Simulation summary

crystal  space group  case  theory  formation energy per atom [eV atom⁻¹]  measured
Ga2AlSbTe6  No. 1  spin-restricted  r2SCAN+rVV10  -0.34  -
YNb3C3  Cm  -  PBEsol  -0.58  -
Na4SrLa3Ta2V6O24  No. 1  -  r2SCAN  -2.98  -
Sr3Mo2Al3  No. 6  -  r2SCAN  -0.17  -
Ni5Zn  No. 189  -  r2SCAN  -0.03  -
Ti2Ge  No. 194  -  r2SCAN  -0.61  -
YMoAlC  No. 216  -  r2SCAN  -0.25  -
Sc3Se4  Cmmm  no spin  r2SCAN+rVV10  -1.98  -
TiFePd6  No. 194  -  r2SCAN  -0.39  -
CaLa2MoO6  No. 14  -  r2SCAN  -3.15  -
Cu2O  Pn-3m  -  r2SCAN  -0.49  formation enthalpy -170.7 kJ/mol, or -0.5897 eV/atom (cuprite, 298.15 K)
Y2PtO5  C2/m  -  r2SCAN  -2.67  -